DFT results

Crystal, Theory, Remark, Log10 of the desorption rate constant in s⁻¹ (200 °C), Log10 of the desorption rate constant in s⁻¹ (300 °C), Log10 of the desorption rate constant in s⁻¹ (400 °C)
"SiCl₃I(ads) on TiSi₂(021) (C49 structure, Si termination, a < c < b)", detailed balance with unit sticking on optB88-vdW//rev-vdW-DF2, the same calculation in rev-vdW-DF2 missed its lab check on binding energies, 11.5, 12.3, 12.9
Al(CH₃)₃ on Ru(0001), detailed balance with unit sticking on rev-vdW-DF2, "this method missed its lab check on binding energies; some starts fell apart, so it may be short-lived", -1.2, 2.2, 4.5
"CH₃Cl/ScSi(010) (Sc/Si-terminated, axis convention c < a < b)", detailed balance with unit sticking on rev-vdW-DF2, this method missed its lab check on binding energies; the program warned about an electronic state, 8.8, 9.8, 10.4
surface-bound WF₆ on silicon-terminated tetragonal WSi₂(112), detailed balance with unit sticking on RPBE//rev-vdW-DF2, the same calculation in rev-vdW-DF2 missed its lab check on binding energies, 13.0, 13.3, 13.5